First-principles data

optB88-vdW//rev-vdW-DF2 run on the reaction CH3CH2CH2CH3* → CH3CH2CH2CH2* + H* on Al-terminated θ-CuAl2(001) (remark: the same calculation in rev-vdW-DF2 missed its lab check) finished: forward barrier Ea,fwd, referenced to the adsorbed reactant = 1.50 eV, transition-state energy referenced to the vapor-phase reactant = 1.06 eV
RPBE//rev-vdW-DF2 run on loss of one H atom from adsorbed CHNH2 to the Ru(10-15) surface, leaving CNH2* and H* finished: forward barrier Ea,fwd, referenced to the adsorbed reactant = 0.49 eV
RPBE//rev-vdW-DF2 run on reaction Ir(acac)(CO)2* → Ir(acac)(CO)* + CO* on Ir(111) precovered with 5.0 O per nm², 1.61 nm² cell, acac: acetylacetonate finished: forward barrier Ea,fwd, referenced to the adsorbed reactant = 0.41 eV, transition-state energy referenced to the vapor-phase reactant = 0.11 eV, change in transition-state energy from the clean surface, with both energies relative to the gas = 0.29 eV
RPBE//rev-vdW-DF2 run on reaction Rh(EtCp)(chd)* → Rh(chd)* + (EtCp)* on Rh(211), chd: 1,3-cyclohexadiene (remark: DFT didn't follow the whole path; the saddle is mainly another motion than the bond's breaking) finished: forward barrier Ea,fwd, referenced to the adsorbed reactant = 0.08 eV, transition-state energy referenced to the vapor-phase reactant = -0.37 eV
RPBE//rev-vdW-DF2 run on the reaction Al(C2H5)3* → Al(C2H5)2* + C2H5* on Al-terminated RuAl(100) precovered with 4.7 C2H5 per nm², 1.07 nm² cell (remark: the barrier may be too high, as the path starts above the reactants' lowest state; the layer rearranges into a higher form than its reference, and a lower one may exist; the reactant is unbound in this method, so this means little) finished: forward barrier Ea,fwd, referenced to the adsorbed reactant = 2.97 eV
RPBE//rev-vdW-DF2 run on reaction H2* → 2 H* on Mo/Si-terminated tetragonal MoSi2(110) finished: forward barrier Ea,fwd, referenced to the adsorbed reactant = 0.31 eV, transition-state energy referenced to the vapor-phase reactant = -0.07 eV
optB88-vdW//rev-vdW-DF2 run on loss of one Br atom from adsorbed BH2Br to the Mo(321) surface, leaving BH2* and Br* (remark: the same calculation in rev-vdW-DF2 missed its lab check; the top lies below the separated reactants or products) finished: forward barrier Ea,fwd, referenced to the adsorbed reactant = -0.01 eV, transition-state energy referenced to the vapor-phase reactant = -2.81 eV
optB88-vdW//rev-vdW-DF2 run on CHNC* → CH* + CN* step on the Si-terminated IrSi(011) surface, indexed with b < a < c (remark: the same calculation in rev-vdW-DF2 missed its lab check) finished: forward barrier Ea,fwd, referenced to the adsorbed reactant = 1.08 eV